Calculated properties

[r²SCAN+rVV10] WCl5 adsorbed on silanol-terminated α-cristobalite SiO2(101), 4.9 single (non-geminal) silanols per nm², not dissociated, surface concentration 0.61E14 cm-2 (remark: this method missed its lab check): E_ads (negative for stable adsorption) = -1.09 eV
[CCSD(T)-corrected RPA+rSE//r²SCAN+rVV10] MeNH2 adsorbed on bare Si(100), with buckled dimers (p(2×2)), not dissociated, surface concentration 0.85E14 cm-2 (remark: this method missed its lab check): E_ads (negative for stable adsorption) = -1.94 eV
[r²SCAN+rVV10//rev-vdW-DF2] adsorbed Al(CH3)3 on Mo(110) with preadsorbed F at 7.1 atoms/nm², in-plane cell area 1.12 nm² (remark: the same calculation in rev-vdW-DF2 missed its lab check on clean surfaces; the layer rearranges into a higher form than its reference, and a lower one may exist): adsorption energy (negative values indicate binding) = -2.02 eV
[r²SCAN+rVV10] BF3* on m-HfO2(001) fluorinated with 7.6 bridging F per nm², not dissociated, surface concentration 0.95E14 cm-2 (remark: not checked against measurements; one of several forms of this termination; the surface is metastable, as it has a lower form): E_ads (negative for stable adsorption) = -1.56 eV
[HSE06-D3//r²SCAN+rVV10] pyrrole adsorbed on hydroxylated α-Al2O3(0001), with 15.3 bridging OH per nm², not dissociated, surface concentration 0.73E14 cm-2 (remark: not checked against measurements): E_ads (negative for stable adsorption) = -0.71 eV
[r²SCAN+rVV10//rev-vdW-DF2] CpH* on Ru(10-11) (remark: the same calculation in rev-vdW-DF2 missed its lab check; some starts fell apart, so it may be short-lived): adsorption energy (negative values indicate binding) = -3.17 eV, ΔEf [CH4(g)/H2(g) reference] = 3.60 eV
[HSE06-D3//r²SCAN+rVV10] adsorbed NH3 on fluorinated bixbyite-phase Y2O3(111) with a bridging F density of 3.1 nm⁻², not dissociated, surface concentration 0.52E14 cm-2 (remark: not checked against measurements): E_ads (negative for stable adsorption) = -1.09 eV